Simulation summary

crystal, space group, method, average volume per atom [A^3/atom]
PbSi2CGe2, P3m1, DFT-PBEsol, 18